Calculated properties

Task: estimate the r2SCAN+rVV10 result for RbNiCl3 in Pm-3m.
Answer: magnetic moment 0.00 μ_B/atom